Computed values

Compound & Symmetry & System & Method & D(E) averaged from about 0.4 eV below to about 0.4 eV above EF [states/eV per atom] \\
\hline
Au4ZnGe & No. 70 & neutral Ge monovacancy (V(Ge)), 36 atoms/cell & rev-vdW-DF2 & 0.360 \\